Calculated properties

Formula & System & Theory & Remark & Result \\
\hline
4H-SiC & vanadium substitutional on Si next to an Al substitutional on Si, 4H polytype, charge -1, spin 1/2, on the hexagonal site of Si and the quasi-cubic site of Si, about Cs symmetry, nucleus: Si with 4 C at 1.86 to 1.89 Å, 3.1 Å from the atom with the most spin, mean of 4 alike & r2SCAN on HSE06 geometries & - & net spin on the atom (in its Voronoi cell) 0.009 electrons \\
Y/H co-doped o-HfO$_2$ (nonpolar Pbcn, Y on 6.25% of cation sites, H on 3.12% of anion sites) & relaxed lattice parameters and positions (zero stress), one Hf$_{30}$Y$_2$O$_{62}$H$_2$ SQS, no configurational averaging & HSE06 on r2SCAN+rVV10 geometries & not checked against measurements & highest filled level relative to the polar Pca21 phase's (aligned at the anions) -0.26 eV; lowest empty level relative to the polar Pca21 phase's (aligned at the anions) 0.17 eV \\
Si(111):H with one H on every atop site & band of the skeletal bend at Mo bonded to Cl, two O and Si (mixed with the motion of the slab's own bonds; one mode per cell) at the reacting site after the step Si-H* + MoO2Cl2 → Si-MoO2Cl* + HCl, 1.2 nm² surface cell & PBEsol & the product may have lower forms; less sure, as it couples to atoms that were held & harmonic wavenumber 313 cm-1 \\
gaseous Ni(CO)3(PMe3)⁻ & doublet, in loosely held pieces, anion of: tricarbonyl(trimethylphosphine)nickel & ωB97X-D3(BJ) & the ion is at best metastable & shortest Ni-C distance 1.772 Å; Ni-P distance 4.559 Å \\